* clean W(110) compared with amorphous SiO₂ with an OH density of 4.1 nm⁻², initial uptake of HfCl4 after the inhibitor 2,2,6,6-tetramethyl-3,5-heptanedione (enol) (100 Pa; a full layer wherever it stays), p_precursor = 10 Pa: transition-state theory on r2SCAN+rVV10 (no better than guessing on published processes) (remark: this method missed its lab check on sticking probabilities; first steps on ideal surfaces, not a film's selectivity; one patch of a glass that a learned potential made; the slab has a lower form; this approach missed its lab check on selectivity; uptake on SiO2 is rough; uptake on W(110) is rough) lg of the substrate-to-substrate uptake rate ratio, W(110) divided by SiO₂, T = 150 °C -7.8, lg of the substrate-to-substrate uptake rate ratio, W(110) divided by SiO₂, T = 250 °C -5.5, lg of the substrate-to-substrate uptake rate ratio, W(110) divided by SiO₂, T = 350 °C -4.8